{"compound": "reactant complex of the gas-phase ligand exchange Sb(N(CH3)2)3 + AlH3 → SbH(N(CH3)2)2 + AlH2(N(CH3)2)", "system": "spin singlet", "method": "r2SCAN-D4//ωB97X-D3(BJ)", "remark": "not checked against measurements", "enthalpy change from the free reactants at 298 K [kJ mol⁻¹]": -139.8}
{"compound": "4H-SiC", "space_group": "P6₃mc", "system": "pair made of a Ge substitutional on Si and a C vacancy, Si on h and C on k, m = 0 μB at charge 0, m = 1 μB at charge -1, q = -1 in a metastable configuration", "method": "r²SCAN", "remark": "such values missed their lab check", "structural relaxation energy of the q = 0 state from the atomic positions of the q = -1 state [eV]": 0.53, "SHR in charge state 0, from the geometry of charge state -1": 14, "effective phonon frequency ħΩ for charge state 0 in the 0/-1 configuration coordinate diagram [meV]": 33, "structural relaxation energy of the q = -1 state from the atomic positions of the q = 0 state [eV]": 0.49, "SHR in charge state -1, from the geometry of charge state 0": 13, "effective phonon frequency ħΩ for charge state -1 in the 0/-1 configuration coordinate diagram [meV]": 32}
{"compound": "(111)-oriented CuO with a clean surface", "system": "reaction Cu(acnac)2* + 2 H* (on O) → Cu vacancy holding 2 H + Cu(acnac)2(g) (acnac = 4-iminopent-2-en-2-olate) at a top Cu atom (originally bonded to 3 O), periodic surface cell, 1.39 nm² in area", "method": "RPBE//r2SCAN+rVV10", "remark": "not checked against measurements; a state may be metastable; another spin state is close in energy; includes a change of distant moments; its electronic state is in doubt; r2SCAN+rVV10 distorts this crystal's cell", "ΔE_des of the etch product [eV]": -0.80}
{"compound": "2H-stacked MoTe₂ (P63/mmc) in which sulfur substitutes for 1% of the tellurium atoms (impurity density 2.6×10²⁰ cm⁻³)", "system": "bulk layered material, ordered neutral dopants, lattice constants fixed at pristine r2SCAN+rVV10 values, SOC neglected", "method": "LAK on r2SCAN+rVV10 geometries", "remark": "the same calculation in HSE06 missed its lab check", "calculated ΔEg on doping (host-like band edges) [eV]": -0.003}
{"compound": "β-Si₃N₄(0001) terminated with 6.0 NH₂ and 6.0 NH groups per nm²", "system": "reaction N-H* + SiMe4 → N-SiMe3* + CH4 (first ligand exchange), simulation box cross-sectional area: 1.50 nm2", "method": "r2SCAN+rVV10", "zero-point correction to the barrier height measured from the adsorbed reactants [eV]": -0.10, "vibrational zero-point contribution to the saddle-point energy relative to the reactants at infinite separation [eV]": -0.10, "ZPE correction to the pre-reaction adsorption energy [eV]": 0.00, "reaction zero-point energy change ΔZPE (infinitely separated reactants to infinitely separated products) [eV]": -0.06}
{"compound": "transition state of the gas-phase addition Ta((CH3)3CN)(N(CH3)2)3 + SiH2Cl2 → Ta(SiH2ClNC(CH3)3)(N(CH3)2)3Cl", "system": "spin multiplicity 1, reaction step 1/2", "method": "ωB97X-D3(BJ)", "Si–Cl distance (bond broken in the reaction) [Å]": 2.07, "Mayer bond order of the Si–Cl bond broken in the reaction": 1.03, "Ta–Cl separation for the bond created by the reaction [Å]": 3.09, "Ta-Cl MBO (bond formed on reaction)": 0.17, "Si–N separation for the bond created by the reaction [Å]": 2.64, "Si-N MBO (bond formed on reaction)": 0.19}
{"compound": "Si-terminated C54-TiSi₂(111) with one Ti atom 1.8 Å below the surface replaced by Sc", "system": "crystal axes a, b, c in order of increasing length", "method": "rev-vdW-DF2", "remark": "this method missed its lab check on pure metals; the clean surface is partly reconstructed", "E_f(Sc_Ti) with respect to solid Sc and Ti [eV]": -0.06, "energy of the impurity at this site relative to the same kind of site 4.7 Å deep (negative means more stable here) [eV]": -0.68}
{"compound": "R3m phase of InGaZnO₄ with titanium impurities occupying 4% of the zinc lattice sites (4.9×10²⁰ per cm³)", "system": "Ga/Zn layer-ordered crystal, periodic neutral dopants, pristine r2SCAN cell, no SOC", "method": "LAK on r2SCAN geometries", "remark": "the same calculation in HSE06 missed its lab check", "optical band gap widening of the undoped host with the same number of electrons in the rigid-band model [eV]": 1.119, "m*_opt (undoped host, rigid bands, same electron concentration) [m₀]": 0.417, "unscreened plasmon energy of the undoped host at matched electron density in the rigid-band approximation (RBA) [eV]": 1.80}
{"compound": "monoclinic HfO₂", "system": "Pd substitutional on Hf, charge -3, spin 1/2, about C1 symmetry, nucleus: O with 2 Hf at 1.95 to 2.02 Å and 1 Pd at 2.15 Å, 2.15 Å from the atom with the most spin", "method": "PBEsol on HSE06 geometries", "isotropic ¹⁷O hyperfine constant A_iso [MHz]": -53.2, "¹⁷O anisotropic hfi parameter (A∥ − a)/2 [MHz]": -9.46, "nuclear quadrupole coupling constant of ¹⁷O [MHz]": -1.51, "atomic spin population (Voronoi partitioning) [electrons]": 0.066}
{"compound": "In-vacancy defect near the interface between Al₂O₃ and In₀.₅Ga₀.₅As(110)", "system": "7.0 Å into the In₀.₅Ga₀.₅As from interface 2, lower (110) In₀.₅Ga₀.₅As surface against Al₂O₃, 4 As nearest neighbours", "method": "HSE", "remark": "one site in one model; shallow levels aren't counted; the defect moves or rebonds away from this site", "q(EF = E_VBM), In₀.₅Ga₀.₅As [e]": 3, "stable charge state at the CBM of In₀.₅Ga₀.₅As [e]": -2}
{"compound": "Al vacancy near the interface of a SiO₂ layer on the polar faces of Al₀.₂₅Ga₀.₇₅N", "system": "d = 5.8 Å from interface 1 on the Al₀.₂₅Ga₀.₇₅N side, metal-polar Al₀.₂₅Ga₀.₇₅N (0001) contacting SiO₂, 4×N coordination", "method": "HSE", "remark": "one site in one model; the defect moves or rebonds away from this site; not converged with the cell's size; an unsure charge correction; this method missed its lab check", "defect level above the Al₀.₂₅Ga₀.₇₅N VBM for a change of charge from +4 to +3 with atoms frozen in the initial-state geometry [eV]": 1.04, "ionic relaxation energy in charge state +3 after a vertical transition from charge state +4 [eV]": 0.73, "defect level above the Al₀.₂₅Ga₀.₇₅N VBM for a change of charge from +3 to +4 with atoms frozen in the initial-state geometry [eV]": -0.44, "ionic relaxation energy in charge state +4 after a vertical transition from charge state +3 [eV]": 0.75, "mass-weighted atomic displacement on charge capture or emission, ΔQ (+4/+3) [amu^½ Å]": 2.2}
{"compound": "Ti2CN", "space_group": "I41/amd", "system": "Li migration by the vacancy mechanism, an ordered alloy, on Ti's site, paired with a vacancy of Ti", "method": "optB86b-vdW on r2SCAN geometries", "remark": "not checked against measurements", "solute–vacancy binding energy (positive = attractive) [eV]": -0.12}
{"compound": "w-AlN", "system": "pair made of a Ga substitutional on Al and an Al vacancy, spin-polarized, total moment 2 μB at charge state +1 and 3 μB at charge state 0", "method": "HISS", "remark": "may be a broken-symmetry spin state; such values missed their lab check", "structural relaxation energy of the q = +1 state from the atomic positions of the q = 0 state [eV]": 0.77, "SHR in charge state +1, from the geometry of charge state 0": 11, "effective phonon frequency ħΩ for charge state +1 in the +1/0 configuration coordinate diagram [meV]": 63, "structural relaxation energy of the q = 0 state from the atomic positions of the q = +1 state [eV]": 0.58, "SHR in charge state 0, from the geometry of charge state +1": 8.0, "effective phonon frequency ħΩ for charge state 0 in the +1/0 configuration coordinate diagram [meV]": 62}
{"compound": "single interstitial Rh atom in a-Zr₂Al₂O₇", "system": "q = +1, EF = Eg/2 above the VBM, average of the lowest-energy sites of all cells", "method": "DD-PBE0 on r2SCAN geometries", "remark": "not checked against measurements; a learned potential made the glass", "incorporation energy relative to an isolated Rh atom [eV]": -2.96}
{"compound": "non-crystalline Ga₂O₃", "system": "O atom (bonded to 3 Ga; 3.46 Å from the defect) at an O vacancy with one H 2.6 Å away (charge -1; as H on metal; the missing O was bonded to 4 Ga; the metals nearest to the vacant site are Ga at 1.5 Å, Ga at 1.8 Å, Ga at 2.3 Å, Ga at 2.3 Å and Ga at 3.3 Å)", "method": "LAK on r2SCAN geometries", "remark": "such values missed their lab check; a learned potential made the glass; metals trap two of the electrons", "¹⁷O QCC (C_Q) [MHz]": 5.22}
{"compound": "encounter complex for gas-phase conversion of ReCl₅ and SiH(CH₃)₃ into ReHCl₄ and SiCl(CH₃)₃ by ligand exchange", "system": "triplet state", "method": "ωB97X-V", "Re–Cl distance (bond broken in the reaction) [Å]": 2.27, "Mayer bond order of the Re–Cl bond broken in the reaction": 1.09, "Si–H distance (bond broken in the reaction) [Å]": 1.55, "Mayer bond order of the Si–H bond broken in the reaction": 0.52, "Re–H separation for the bond created by the reaction [Å]": 1.86, "Re-H MBO (bond formed on reaction)": 0.33}
{"compound": "O at a subsurface interstitial site of Al-terminated NiAl(100)", "system": "adsorbate density 4.5 O nm⁻² (3/cell), lowest-energy subsurface position of the weakest-bound atom for depths down to 2.15 Å, remaining adsorbates on the surface", "method": "rev-vdW-DF2", "remark": "the layer reconstructs the surface, and other reconstructions may be lower; a host atom moved far off its site", "vertical position of O above the clean surface's outermost atoms [Å]": -1.60, "distance from the oxygen atom to its nearest aluminum neighbor [Å]": 1.88, "distance from the oxygen atom to its nearest nickel neighbor [Å]": 2.27, "r(O···O) to the closest other O in the layer [Å]": 5.51, "AIM atomic charge q_O [e]": -1.77}
{"compound": "amorphous InGaZnO_x (In/Ga/Zn molar ratio 5/1/6)", "system": "Zn atom (bonded to 4 O; 3.81 Å from the defect) at interstitial H (charge -1; as H on metal; nearest metals Zn at 1.6 Å, Zn at 1.7 Å, In at 3.1 Å, In at 3.4 Å and Zn at 3.4 Å)", "method": "LAK on r2SCAN geometries", "remark": "such values missed their lab check; a learned potential made the glass; usually not the lowest form at this charge; includes a lasting rearrangement of the glass", "nuclear quadrupole coupling constant C_Q of ⁶⁷Zn [MHz]": -27.5}
{"compound": "dissociation of adsorbed CH₃OH into CH₃O* and H* on Ru(0001) bearing 1.3 1,5-cyclooctadiene per nm²", "system": "1.59 nm² cell, cod: 1,5-cyclooctadiene", "method": "harmonic transition-state theory on RPBE//rev-vdW-DF2", "log10 of the forward rate constant in s⁻¹ at 200 °C": 7.0, "log10 of the forward rate constant in s⁻¹ at 300 °C": 8.0, "log10 of the forward rate constant in s⁻¹ at 400 °C": 8.7, "log10 of the reverse rate constant in s⁻¹ at 300 °C, per site at unit coverages": 4.5}
{"compound": "ordered Ga₀.₇₅Al₀.₂₅P", "space_group": "P4̄3m", "system": "Se substitutional on P, ordered alloy", "method": "r2SCAN with HSE06 band edges", "remark": "a further charge may be stable; this method missed its lab check", "most positive thermodynamically stable charge state [e]": 1, "lowest charge state that is stable [e]": 0.00}
{"compound": "Ge_Ir in a-Ir₄₅Ta₅₅", "system": "averaged over sites", "method": "PBEsol on r2SCAN geometries", "remark": "not checked against measurements; a learned potential made the glass; only 2 sites gave a value; sites were chosen for an easy hop of the host's atom", "solute–vacancy binding energy for an adjacent Ir vacancy (positive = attraction) [eV]": 0.09, "migration energy for exchange with a neighbouring Ir vacancy [eV]": 0.64}
{"compound": "TaN", "space_group": "P6̄2m", "system": "W interstitial migration", "method": "PBEsol on r2SCAN geometries", "remark": "not checked against measurements; may not be converged with the cell's size", "solution energy at the highest saddle point, relative to bulk W [eV]": 12.33}
{"compound": "vapor-phase conversion of WOF₄ and SiCl₄ into WOClF₃ and SiCl₃F by exchange of ligands", "method": "CCSD(T)//ωB97X-D3(BJ)", "remark": "not checked against measurements; part of the path wasn't followed, so the barrier may be higher; its basis overbinds saddles with such heavy atoms, so the barrier is probably too low", "singlet TS enthalpy at 298 K with respect to the isolated reactants [kJ mol⁻¹]": 71.7}
{"compound": "homogeneous gas reaction BBr₃ + SiHCl → BBr₂SiHBrCl (bond insertion)", "method": "PW6B95-D3(BJ)//ωB97X-D3(BJ)", "heat of reaction ΔH at 298 K [kJ mol⁻¹]": -204.5}
{"compound": "clean Co(0001)", "system": "surface Co atom (bonded to H and 9 Co; level with the adsorbate-free surface's top heavy atom; one of 2 alike) beside the adsorbed product of the step B2H6 → H* + B2H5* (B2H6 dissociates at its B-H bond), adsorbed at a surface density of 1.19 × 10¹⁴ per cm²", "method": "RPBE ΔSCF on r2SCAN+rVV10 geometries", "remark": "its lab check passed, but had no case like this; its calibration, in a metal, may not carry over; the product may have lower forms; about the mean of a spin-split line", "BE(Co 2p3/2) relative to the Fermi edge with single-line experimental calibration [eV]": 778.16}
{"compound": "clean GaP(110)", "system": "neutral N atom on P's site, 1.25 nm² cell", "method": "ωB97M-V//r2SCAN+rVV10", "remark": "r2SCAN+rVV10 missed its lab check", "E(top layer) − E(layer 6) [eV]": -0.20, "segregation energy, 6th atomic layer → 2nd atomic layer (negative = favourable) [eV]": -0.30, "segregation energy from the sixth atomic layer to the third atomic layer, negative if favourable [eV]": 0.09, "ΔE(6→4), negative when favorable [eV]": -0.03}
{"compound": "gas-phase reaction Hf(OH)I₃ + H₂O → Hf(OH)₂I₂ + HI", "method": "PBE0-D3(BJ)//ωB97X-D3(BJ)", "remark": "the same calculation in ωB97M-V missed its lab check on activation energies", "activation enthalpy at 298 K relative to the separated reactants on the singlet surface [kJ mol⁻¹]": 20.3}
{"compound": "amorphous Ga-Zn oxide (Ga:Zn = 5:1)", "system": "Ga atom (bonded to 6 O; 3.61 Å from the defect) at an O vacancy with one H 4.0 Å away (charge +1; as H on metal; the missing O was bonded to 3 Ga; the metals nearest to the vacant site are Ga at 1.7 Å, Ga at 2.1 Å, Ga at 2.4 Å, Ga at 3.0 Å and Ga at 3.4 Å)", "method": "HSE06 on r2SCAN geometries", "remark": "such values missed their lab check; a learned potential made the glass; includes a lasting rearrangement of the glass", "⁷¹Ga quadrupolar coupling constant C_Q [MHz]": 19.5}
{"compound": "interstitial H near the interface of HfSiO4 on Si(001)", "system": "7.9 Å into the Si from interface 2, the lower (001) face of Si against HfSiO4, bonded to 2 Si at charge +1, bonded to 1 Si at charge -1", "method": "HISS", "remark": "one site in one model; a metastable level in HSE06; the same calculation in HSE06 missed its lab check", "thermodynamic charge-state transition energy (+1/0) from the top of the silicon valence band [eV]": 1.10, "thermodynamic charge-state transition energy (0/-1) from the top of the silicon valence band [eV]": 1.03}
{"compound": "V_O in a-In-Sn-Zn-O (In:Sn:Zn = 3:1:2)", "system": "averaged over sites", "method": "HSE06 (relaxed in HSE06)", "remark": "a learned potential made the glass; probably too shallow; leaves out levels buried in the valence band, so may be too shallow; some of its traps are shallow in r2SCAN, and may ionise in a larger cell", "occupied Kohn–Sham defect level relative to the CBM, q = 0 [eV]": -1.01}
{"compound": "NiSi", "space_group": "Pnma", "system": "As_Si-H_i pair, MnP-type, supercell with 96 lattice sites", "method": "PBEsol on rescaled r2SCAN geometries", "remark": "not checked against measurements", "binding energy (most stable structure identified, positive for attraction and negative for repulsion) [eV]": -0.011}
{"compound": "corundum (Al₂O₃)", "system": "pair made of an Y substitutional on Al and an Al vacancy, charge -3, atom: O with 2 Al at 1.71 to 1.79 Å and 1 Y at 1.98 Å, 2.0 Å from the defect", "method": "HSE06 ΔSCF on r2SCAN geometries", "remark": "such values missed their lab check", "O 1s BE shift vs. pristine crystal [eV]": -2.51}